Computed values

* MoVNbSi2 (space group Cmmm, orthorhombic): vdW-DF (remark: doubtful: it includes the strain energy of another functional's geometry) mixing energy relative to Nb2MoSi2 and V2MoSi2 in the P4/mbm structure 13.40 meV/atom